Simulation summary

We ran DFT (r2SCAN) on Zr₅AlPb₃ (P6₃/mcm) and found that its electric field gradient (EFG) V_zz at aluminum nuclei is 0.88 ×10²¹ V/m², its electric field gradient asymmetry η at the aluminum nucleus is 0.00, its abs(C_Q) for Al is 3.12 MHz, its highest zero-field quadrupole resonance frequency of the Al nuclei is 0.936 MHz, its electric field gradient (EFG) V_zz at lead nuclei is -19.9 ×10²¹ V/m² and its electric field gradient asymmetry η at the lead nucleus is 0.46.
We ran r²SCAN+U on NH₄FeBP₂O₈(OH) (P2₁/c) and found that its elastic tensor component C11 is 108 GPa, its elastic tensor component C12 is 22.0 GPa, its elastic tensor component C13 is 41.6 GPa, its elastic tensor component C22 is 62.1 GPa, its elastic tensor component C23 is 31.7 GPa and its elastic tensor component C33 is 137 GPa.
When MnGeI₄ (C2/m) is calculated with r²SCAN+U+rVV10, the 3d-projected electron count per Mn site in the occupied bands is 5.2, the mean energy of the filled manganese 3d states measured from the valence band edge is -4.17 eV, the 4s-projected electron count per Ge site in the occupied bands is 2.0, the mean energy of the filled germanium 4s states measured from the valence band edge is -6.52 eV, the 4p-projected electron count per Ge site in the occupied bands is 1.9 and the 5p-projected electron count per I site in the occupied bands is 5.3.
We ran DFT (r2SCAN) on Hf(SeO₃)₂ (P2₁/c) and found that its electron DOS effective mass is 1.2 m₀, its effective conduction band density of states (300 K) is 3.2e+19 cm⁻³, its spacing of the two lowest CBs is 0.53 eV, its effective mass of a hole (m*_h) is 2.7 m₀, its density of states effective mass of holes is 3.6 m₀ and its 300 K effective density of valence-band states N_V is 1.7e+20 cm⁻³.
We ran r²SCAN+rVV10 on Na₃LaNp₂Se₆ (C2/m) and found that its energy separation between the spin-up and spin-down valence band maxima is 1.66 eV and its fully spin-polarised energy range at the bottom of the conduction band is 0.38 eV.
We ran r²SCAN+U shifted to the HSE06 gap on Y₂MnO₄(AsO₄) (I4̄m2) and found that its n(0) is 1.94, its electronic dielectric constant is 3.75, its index of refraction at 589 nm is 1.98, its zero-frequency electronic birefringence Δn(0) is 0.155, its Δn at 589 nm is 0.172 and its V_d is 25.
When CeCuAl (P6̄2m) is calculated with DFT (r2SCAN), the closest Cu–Al contact distance is 2.66 angstrom and the closest Ce–Cu contact distance is 2.98 angstrom.
We ran r²SCAN+rVV10 on K₂SnBr₆ (P4/mnc) and found that its average volume per atom is 31.8 Å^3/atom.